First-principles data

YAu2Si2 [I4/mmm], (103) surface, ending in Au over Si by r2SCAN -> outer atoms move out from slab middle (Au) -0.33 Å
CaP2O6 [P2_1/c], (011) surface, top layer O, then O (out of CaO), Ca, Ca (out of CaO), PO3, 2 O, P and 3 O by r2SCAN -> outer atoms move out from slab middle (O) 0.04 Å
Ni2CuAgF8 [Cmmm], (110) surface, top layer half a plane of AgCu, then 2 F by r2SCAN -> outer atoms move out from slab middle (Cu) -1.11 Å, outer atoms move out from slab middle (Ag) -0.81 Å
Co5V4Sb5 [I-4], (120) surface, top layer Co5V4Sb5, then Co5V4Sb5 by r2SCAN -> outer atoms move out from slab middle (V) -0.18 Å
Zn4Cu2Sr9O14 [C2/m], (20-1) surface, top layer half a plane of Sr, then SrZn by r2SCAN -> outer atoms move out from slab middle (Sr) -0.23 Å
NaYB4H16 [C222_1], (100) surface, top layer half a plane of H, then 2 H (out of B2H2), 2 B (out of B2H2), 2 H, half a plane of H and 2 H by r2SCAN -> outer atoms move out from slab middle (H) -0.07 Å
BiSb7Te12 [C2/m], (001) surface, top layer 8 Te, then BiSb7 by r²SCAN+rVV10 -> outer atoms move out from slab middle (Te) -0.01 Å
In6MgCa5 [Immm], (100) surface, top layer In6MgCa5, then In6MgCa5 by r2SCAN -> outer atoms move out from slab middle (Mg) -0.08 Å
Ni2DyGe2 [I4/mmm], (101) surface, top layer half a plane of Dy, then Ni by r2SCAN -> outer atoms move out from slab middle (Dy) -0.38 Å
PdLaSb [P6_3/mmc], (0001) surface, top layer half a plane of La, then PdSb by r²SCAN+rVV10 -> outer atoms move out from slab middle (La) -0.41 Å
Ta3FeS6 [P6_322], (10-10) surface, top layer half a plane of Ta2S4, then FeTa2S4 by r2SCAN -> outer atoms move out from slab middle (S) 0.04 Å, outer atoms move out from slab middle (Ta) -0.31 Å
HfSe3 [P2_1/m], (001) surface, top layer 2 Se, then Hf by r²SCAN+rVV10 -> outer atoms move out from slab middle (Se) 0.01 Å
EuSi2 [I4_1/amd], (001) surface, top layer half a plane of Eu, then Si by r2SCAN -> outer atoms move out from slab middle (Eu) -0.06 Å
VTiN2 [P4/mmm], (100) surface, top layer half a plane of VN, then TiN by r2SCAN -> outer atoms move out from slab middle (V) -0.33 Å, outer atoms move out from slab middle (N) -0.14 Å
Ruddlesden–Popper Sr3Ti2O7 [I4/mmm], (101) surface, ending in half a plane of Sr over O, Sr and O by r2SCAN -> outer atoms move out from slab middle (Sr) -0.27 Å
SrFeF5 [P21/c], (001) surface, ending in F over F and F by r²SCAN+U -> outer atoms move out from slab middle (F) -0.14 Å